Simulation summary

We ran LDA on the (101) surface of Zn2GeS4 (I-42m) (9.3 Å film) and found that its theoretical bandgap energy is 2.49 eV.